Within HSE06, Ti on Hf's site in HfO2 (space group Pca21) (net spin 1 μB at charge +1 and 0 μB at charge 0) (remark: the same atoms are lower as another defect; such barriers missed their lab check, and real ones can be far lower) is found to have an E_b,n (classical, CC diagram, q = +1 before capture) of 2.28 eV.